Q: What does TASK give for monoclinic Cd₄HgZn₂S₇ [Cm, #8]?
A: The theoretical largest energy gap near the Fermi level is 2.304 eV and the theoretical E_gap (HOMO-LUMO) is 2.304 eV.

Q: What does BEEF-vdW give for the (10-10) surface of LiTiTe2 [P-3m1] (10.1 Å film) (remark: doubtful: it includes the strain energy of another functional's geometry)?
A: The surface formation energy is 0.42 J m⁻².

Q: What does PBEsol+D3 give for a (100)-oriented surface of orthorhombic MgCd₂S₂Se [Imm2, #44] (slab thickness = 8.3 Å) (remark: doubtful: it includes the strain energy of another functional's geometry)?
A: The surface formation energy is 0.67 J m⁻².

Task: estimate the r²SCAN+SOC result for a neutral vacancy on the B sublattice (VB) (site 3 of 3) in orthorhombic TiTaB₃ [Cmcm, #63] (supercell of 50 atoms).
Answer: N(E) within ~0.4 eV of E_F 0.180 states/eV per atom

Task: estimate the PBEsol result for monoclinic LiN₃ [C2/m, #12].
Answer: theoretical band-gap energy 3.67 eV

Q: What does r²SCAN give for a (101̄0)-oriented surface of hexagonal Mg₆RhBi₂ [P6̄2m, #189] (slab thickness = 14.0 Å)?
A: The surface formation energy is 0.43 J m⁻².

Task: estimate the HSE06 result for a (100)-oriented film of Sc₂Au₂Zn₃ (roughly 9 angstroms thick, using the ordered phase's crystallographic axes, outermost gold atoms replaced by platinum).
Answer: theoretical band-gap energy 0.00 eV

Task: estimate the r²SCAN result for a neutral vacancy on the Ti sublattice (VTi) in a sheet of TiGeTe₄ (supercell of 36 atoms).
Answer: E_vac − E_F 4.80 eV

Q: What does r²SCAN give for monoclinic GeSiO₄ [Pc, #7]?
A: The a-axis length is 5.104 Å, the lattice parameter b is 7.051 Å and the cell length c is 5.143 Å.

Q: What does HSE12s give for a (001)-oriented surface of monoclinic Sc₅S₂ [C2/c, #15] (slab thickness = 6.2 Å)?
A: The E_vac − E_F is 3.31 eV.

Q: What does CAM-B3LYP give for Pt at the Mn position (PtMn) in orthorhombic Sr₃MnN₃ [Cmcm, #63] (substitution level 1/4)?
A: The net μ_spin per cell is 1 μ_B and the maximum site-projected spin moment is 1.740 μ_B.

Task: estimate the TM result for monoclinic Co₂AgCu₂Al₅ [Cm, #8] (remark: doubtful: the average over energy may be far from the value at the Fermi level itself, and can even change the other way).
Answer: N(E) within ~0.4 eV of E_F 0.401 states/eV per atom